Computed values

Task: estimate the DFT (r2SCAN) result for A15 IrMo₃(1 0 0) surface.
Answer: work function 4.50 eV

Task: estimate the DFT (r2SCAN) result for Sc₄SbS₃(2 0 1) surface [Cmmm, #65].
Answer: work function 3.28 eV